Q: What does r2SCAN give for wurtzite ZnO with Ca on 25% of the cation sites ((0001) film at +3% biaxial strain, one quasi-random Zn36Ca12O48 cell, single domain) (remark: not checked against measurements)?
A: The stiffness coefficient C11 is 166 GPa, the stiffness coefficient C12 is 102 GPa, the stiffness coefficient C13 is 90 GPa, the stiffness coefficient C33 is 117 GPa and the stiffness coefficient C44 is 45 GPa.

Task: estimate the PBEsol result for wurtzite GaN with Sr on 25% of the cation sites and Ti on 25% of the cation sites (stress-free, one quasi-random Ga24Sr12Ti12N48 cell, single domain) (remark: not checked against measurements).
Answer: stiffness coefficient C11 201 GPa, stiffness coefficient C12 113 GPa, stiffness coefficient C13 95 GPa, stiffness coefficient C33 187 GPa and stiffness coefficient C44 54 GPa